DFT results

Q: What does r2SCAN give for Sc₅Se₅S (space group C2/m)?
A: The ΔHf is -1.97 eV atom⁻¹.

Q: What does r2SCAN give for WC-type hafnium nitride?
A: The maximum atomic magnetic moment μ_max is 0.09 μB, the Js is 0.00 T, the abs((N_↑ − N_↓)/(N_↑ + N_↓)) at EF is 0.00 % and the ferromagnetic stabilization energy relative to the lowest competing magnetic order is -17 meV per magnetic atom.

Q: What does r2SCAN give for the (110) surface of Ru2FeSi (space group Fm-3m)?
A: The surface energy σ is 2.49 J/m^2.

Task: estimate the RPBE result for the Ni₅Zn₂Si(114) surface (space group I4/mmm).
Answer: non-dissociative H₂ adsorption energy with the RPBE functional -0.12 eV